crystal	space group	case	theory	remark	result
NbWTe4	P-6m2	point defect Li_i^{0}, 24-atom cell, from the pure elements	r2SCAN+rVV10	doubtful: it includes the strain energy of another functional's geometry	defect formation energy -1.14 eV
Ir2Co	Immm	(100) surface, 5.3 Å film	DFT (PBEsol)	-	work function 5.00 eV